Calculated properties

At the DFT (r2SCAN) level, a dilute V solute in orthorhombic SrPdIn4 (Cmcm) (remark: it replaces Pd) shows an enthalpy of solution at saturation of 1.09 eV, a volume difference relative to the pure host of 8.0 Å³ per solute atom and a μ_solute of 2.6 μ_B. At the DFT (r2SCAN) level, a dilute Rh solute in cubic NbN (Fm-3m) (remark: it replaces N) shows an enthalpy of solution at saturation of 3.21 eV and a volume difference relative to the pure host of 13.2 Å³ per solute atom. At the DFT (r2SCAN) level, a dilute Pd solute in tetragonal Mo5Si3 (remark: it replaces Mo) shows an enthalpy of solution at saturation of 1.08 eV and a volume difference relative to the pure host of 0.3 Å³ per solute atom. At the DFT (r2SCAN) level, a dilute Te solute in trigonal Hf6CO (P-31c) (remark: it replaces Hf) shows an enthalpy of solution at saturation of 3.41 eV and a volume difference relative to the pure host of 1.5 Å³ per solute atom. At the DFT (r2SCAN) level, a dilute Co solute in tetragonal Mg2NiRh5B2 (P4/mbm) (remark: it replaces Ni) shows an enthalpy of solution at saturation of -0.11 eV, a volume difference relative to the pure host of 1.1 Å³ per solute atom and a μ_solute of 2.3 μ_B. According to DFT (r2SCAN), a dilute Cu solute in tetragonal Ce2PtIn8 (P4/mmm) (remark: it replaces Pt) has an enthalpy of solution at saturation of 0.10 eV and a volume difference relative to the pure host of -1.3 Å³ per solute atom. At the DFT (r2SCAN) level, a dilute Ir solute in VCr2C (Cmcm) (remark: it replaces V) shows an enthalpy of solution at saturation of 0.32 eV and a volume difference relative to the pure host of 1.8 Å³ per solute atom. According to DFT (r2SCAN), a dilute Sn solute in Y5Pd2In4 (Pbam) (remark: it replaces In) has an enthalpy of solution at saturation of 0.28 eV and a volume difference relative to the pure host of 0.1 Å³ per solute atom. According to DFT (r2SCAN), a dilute Rh solute in V2AlC MAX phase (P6_3/mmc) (remark: it replaces Al) has an enthalpy of solution at saturation of 1.16 eV and a volume difference relative to the pure host of 0.2 Å³ per solute atom. At the DFT (r2SCAN) level, a dilute W solute in YSi2 (P6/mmm) (remark: it replaces Si) shows an enthalpy of solution at saturation of 1.75 eV, a volume difference relative to the pure host of 7.2 Å³ per solute atom and a strongest solute–vacancy binding energy among neighboring sites of -0.51 eV. According to DFT (r2SCAN), a dilute Te solute in HfMnSb2 (P-3m1) (remark: it replaces Sb) has an enthalpy of solution at saturation of 0.30 eV and a volume difference relative to the pure host of 2.4 Å³ per solute atom. According to DFT (r2SCAN), a dilute Ge solute in tetragonal Ni2B (I4/mcm) (remark: it replaces Ni) has an enthalpy of solution at saturation of 1.21 eV and a volume difference relative to the pure host of 4.3 Å³ per solute atom. At the DFT (r2SCAN) level, dilute O_C in tetragonal TiTaC2 (P4/mmm) shows an enthalpy of solution at saturation of 0.13 eV and a volume difference relative to the pure host of 0.4 Å³ per solute atom. At the DFT (r2SCAN) level, dilute Y_Fe in orthorhombic FeB4 shows an enthalpy of solution at saturation of 9.35 eV and a volume difference relative to the pure host of 16.6 Å³ per solute atom. According to DFT (r2SCAN), a dilute Si solute in orthorhombic Ti3B4 (Immm) (remark: it replaces B) has an enthalpy of solution at saturation of 1.44 eV and a volume difference relative to the pure host of 8.3 Å³ per solute atom. According to DFT (r2SCAN), a dilute Ca solute in eta-AuSn4 (Ccce) (remark: it replaces Sn) has an enthalpy of solution at saturation of 0.41 eV and a volume difference relative to the pure host of 4.3 Å³ per solute atom. At the DFT (r2SCAN) level, a dilute Ru solute in orthorhombic NiBi (Cmcm) (remark: it replaces Ni) shows an enthalpy of solution at saturation of 0.52 eV and a volume difference relative to the pure host of 2.7 Å³ per solute atom. According to DFT (r2SCAN), a dilute Ga solute in Heusler Co2FeSi (remark: it replaces Si) has an enthalpy of solution at saturation of -0.07 eV and a volume difference relative to the pure host of 1.7 Å³ per solute atom. According to DFT (r2SCAN), a dilute As solute in cubic NiSi2 (Fm-3m) (remark: it replaces Si) has an enthalpy of solution at saturation of 0.96 eV and a volume difference relative to the pure host of 6.1 Å³ per solute atom. According to DFT (r2SCAN), a dilute Zn solute in tetragonal NbAs (I4_1md) (remark: it replaces As) has an enthalpy of solution at saturation of 2.09 eV and a volume difference relative to the pure host of 0.9 Å³ per solute atom. At the DFT (r2SCAN) level, a dilute P solute in antiperovskite Sc3InN (Pm-3m) (remark: it replaces N) shows an enthalpy of solution at saturation of 0.91 eV and a volume difference relative to the pure host of 24.7 Å³ per solute atom. According to DFT (r2SCAN), dilute B_Si in tetragonal V5Si3 has an enthalpy of solution at saturation of 0.74 eV and a volume difference relative to the pure host of -7.2 Å³ per solute atom. At the DFT (r2SCAN) level, a dilute P solute in 211 MAX phase Cr2AlC (remark: it replaces Al) shows an enthalpy of solution at saturation of 1.19 eV and a volume difference relative to the pure host of -3.6 Å³ per solute atom. According to DFT (r2SCAN), a dilute La solute in hexagonal MoP (remark: it replaces Mo) has an enthalpy of solution at saturation of 4.94 eV and a volume difference relative to the pure host of 20.0 Å³ per solute atom.